Simulation summary

We ran r2SCAN on the MnP-type NiSi(010) / 7 B atoms per nm² / MnP-type NiSi(010) junction (listed from the bottom up, close-packed rows parallel) (remark: an idealized interface) and found that its electrons lost per unit area by the B (Bader analysis, negative if gained) is -4.2 e/nm².